Simulation summary

With LDA (VWN), we obtain for CrSe2 [Fd-3m, no. 227] (remark: doubtful: it includes the strain energy of another functional's geometry) a ΔE vs. 1T structure of 35.40 meV atom⁻¹. With DFT-LDA, we obtain for HfSe2 [P6_3/mmc, no. 194] (remark: doubtful: it includes the strain energy of another functional's geometry) a ΔE vs. 1T structure of 171.9 meV atom⁻¹.